Computed values

monoclinic Pd$_2$CuZn (space group C2/m) | RPA@PBEsol (remark: doubtful: it includes the strain energy of another functional's geometry) | formation enthalpy -0.3 eV per atom
rhombohedral ordered Mg$_{0.5}$Cd$_{0.5}$CaO$_2$ (space group R3m) | r2SCAN+rVV10 | hole conductivity effective mass (directional harmonic mean) 1.162 m_0
orthorhombic Li$_3$PSe$_4$ (lithium tetraselenophosphate) (space group Pmn2$_1$), 1.5 GPa | MACE-MPA-0 (machine-learned potential) | volume 23 Å3/atom
rhombohedral Ba$_3$NiO$_4$ (space group R-3c), +1.2% [11-20] uniaxial strain | r2SCAN+rVV10 | net magnetic moment μ 0.2 μB/atom
Rb3NbSeTe3 (space group R3m), -1.2% biaxial strain in the (0001) plane | PET-MAD-S 1.6 (machine-learned potential) | volume 41 Å3/atom
tetragonal ZnAl$_2$Se$_4$ (zinc aluminum selenide) (space group I-42m) | HSE06 (remark: doubtful: it includes the strain energy of another functional's geometry) | formation enthalpy -1.0 eV per atom
hexagonal Zr$_6$NiGa$_2$ (space group P-62m) | LDA | calculated band gap E$_g$ 0.0 eV
trigonal InGaBP$_3$ (space group P3m1), +1% (0001) biaxial strain | HSE06 | perpendicular strain ε$_⊥$ along the (0001) normal -0.422 %